Formula	Case	Method	Remark	Zn 1s BE shift (initial state only) vs. mean Zn BE of the defect-free film [eV]	Zn 1s binding energy shift in the initial-state approximation, relative to the same atom without the defect [eV]
reduced-density amorphous InGaZnO₄ (ρ = 5.24 g cm⁻³)	Zn atom (neighbours O at 1.96, 1.97, 2.15 and 2.44 Å; H at 1.68 Å; nearest metal Zn at 2.50 Å; 1.68 Å from the defect) at interstitial H (charge -1; as H on metal; nearest metals Zn at 1.7 Å, Zn at 1.8 Å, Zn at 2.9 Å, In at 3.0 Å and Ga at 3.6 Å)	DFT-r2SCAN	not checked against measurements; a learned potential made the glass; usually not the lowest form at this charge; includes a lasting rearrangement of the glass; without the cell's charged background, about 0.2 eV higher per unit of positive charge; with the core hole its sign may differ	0.30	-0.34